Computed values

| Compound | Symmetry | System | Method | Remark | Result | observed |
|---|---|---|---|---|---|---|
| Cs2Rb2Cd4SbAs3 | I4mm | - | r2SCAN | - | K0 21 GPa | - |
| rhombohedral Ba-Sr-Mg compound Ba3SrMg8 | R3m, no. 160 | Ca_Mg center (site 4 of 4), 1 in 32 | r2SCAN+SOC | - | density of electronic states g(E) within roughly 0.4 eV on either side of the Fermi level 0.839 states/eV per atom | - |
| monoclinic Mg3Zn5S5Se3 | Pm, no. 6 | As_Se center (site 3 of 3), 1 in 6 | LDA | doubtful: the moment doesn't fit the electron count, so bands are partly filled on this k-mesh | total spin moment per cell 0.556 Bohr magnetons; largest local magnetic moment (spin contribution) 0.274 Bohr magnetons | - |
| Li2TlCl3 | Immm | (010) surface, 7.7 Å film | LDA | - | electron affinity 3.43 eV | - |
| Pt4CuGa | C2/m | (100) surface, 22.0 Å film | HSE06 | - | calculated band-gap energy 0.00 eV | - |
| trigonal Fe5Ge (iron germanide) | P-3m1, no. 164 | (11-20) facet, 8.0 Å film | PBEsol | - | net magnetization 1.85 μ_B/atom | - |
| monoclinic Zr3V2C5 (zirconium vanadium carbide) | C2/m, no. 12 | neutral Vac_Zr center (site 2 of 2), 30-atom cell, from the pure elements | PBEsol | - | defect formation enthalpy ΔHf 6.97 eV | - |
| monoclinic Sr-Mg-Ni compound SrMg11Ni | C2/m, no. 12 | neutral V_Ni center, 52-atom cell, from the pure elements | r2SCAN | - | defect formation enthalpy ΔHf 0.81 eV | - |
| trigonal Sr-Ru-Ga compound Sr2RuGa6 | P-3, no. 147 | Ge_Ga center, 1 in 18 | r2SCAN | - | density of electronic states g(E) within roughly 0.4 eV on either side of the Fermi level 0.397 states/eV per atom | - |
| tetragonal Fe-Rh-Cu compound FeRhCu2 | I-4m2, no. 119 | - | OFR2 | - | net magnetization 0.92 μ_B/atom | - |
| KZrO3 | C2/m | - | r2SCAN | doubtful: two programs disagree under PBEsol | directionally averaged hole effective mass (harmonic mean) 3.077 m_e | - |
| chalcopyrite cadmium tin diphosphide | - | Ga_Cd center, 1 in 8 | PBEsol | - | calculated largest Eg near the Fermi energy 0.238 eV; calculated ε(lowest unoccupied) − ε(highest occupied) 0.000 eV | CdSnP2 (chalcopyrite, I-42d): band gap = 1.16 eV (300 K, direct, undoped) |